{"compound": "hexagonal La2O3", "space_group": "P-3m1", "system": "F on O's site, on the 1a site with 6 La + 6 O neighbours at a mean 2.94 Å", "method": "DD-RSH-CAM", "closest fluorine–lanthanum distance, charge state +1 [Å]": 2.82, "displacement of F from the lattice site in charge state +1 [Å]": 0.00, "closest fluorine–lanthanum distance, charge state 0 [Å]": 2.80, "displacement of F from the lattice site in charge state 0 [Å]": 0.01}
{"compound": "hexagonal BN", "system": "Se(N)", "method": "HSE06 hybrid DFT", "remark": "this method missed its lab check", "most positive stable charge state [e]": 1, "lowest stable charge state [e]": -1}
{"compound": "bare Si(100) slab with p(2×2) dimer buckling", "system": "C atom (bonded to 2 H, C and Al; C-C 1.53 Å, C-Al 1.99 Å; one of 2 alike) of intact adsorbed AlEt3, adsorption density 0.85 nm⁻²", "method": "r2SCAN ΔSCF on r2SCAN+rVV10 geometries", "remark": "its lab check passed, but had no case like this; at best metastable, as a reacted form is lower", "C 1s XPS binding energy referred to the vacuum level of the surface before adsorption and calibrated to a single measured peak [eV]": 287.93}
{"compound": "NiAl", "space_group": "Pm-3m", "system": "free-standing 0.61 nm thick (110) film, 3 atomic layers, with 8.6 H atoms/nm² adsorbed in an ordered layer on the top face, 300 K, current along [1-10]", "method": "r2SCAN meta-GGA", "remark": "not checked against measurements", "G_ball/W [G₀/nm]": 5.54, "ballistic conductance per unit area [×10¹⁵ S/m²]": 0.707, "ballistic conductance per unit area relative to bulk": 0.688, "ratio of electrical conductivity to that of the bulk for a common constant relaxation time": 0.541, "ballistic conductance normalized to the clean-film value in the same crystallographic direction": 0.830}
{"compound": "CHCO(a) → CHC(a) + O(a) on the Ir(111) facet", "method": "optB88-vdW//rev-vdW-DF2", "remark": "the same calculation in rev-vdW-DF2 missed its lab check", "energy barrier for the surface reaction from the adsorbed initial state [eV]": 2.03}
{"compound": "H at an interstitial site in amorphous In-Ga-Zn oxide (In:Ga:Zn = 1:4:1 at. ratio)", "system": "174-atom cell, configuration 1", "method": "HSE06 (relaxed in HSE06)", "remark": "a learned potential made the glass; not checked against measurements; the RPA puts such levels lower in energy", "level depth EC − ε(+1/-1) with each charge at its own most stable site (charge -1 limited to the hydride form) [eV]": -0.26, "CTL (+1/-1) depth from the CBM, most stable site at each charge [eV]": -0.26}
{"compound": "cleavage of the Si–O bond by aqueous OH⁻ in the SiF3-OSi(OH)F2 cluster model of SiO2", "system": "3 additional explicit H₂O, etchant at 1 mol L⁻¹, associative reaction path", "method": "ωB97M-V/C-PCM//B3LYP-D4", "remark": "this method missed its lab check; the change with temperature is unreliable", "log10 of the reaction rate per bond in 1/s from the Eyring equation at 80 °C with 1 M etchant": 3.2}
{"compound": "a-InGaZnO4 (cooling rate 270 K/ps)", "system": "Zn atom (neighbours O at 1.93, 1.94, 1.97 and 2.11 Å; nearest metal Ga at 3.08 Å; 2.49 Å from the defect) at interstitial H (charge +1; as a hydroxyl; nearest metals Zn at 2.5 Å, Zn at 2.5 Å, In at 2.7 Å, Ga at 3.0 Å and Ga at 3.0 Å)", "method": "r2SCAN meta-GGA", "remark": "such values missed their lab check; a learned potential made the glass", "QCC C_Q for Zn-67 [MHz]": 19.4, "quadrupolar asymmetry": 0.45}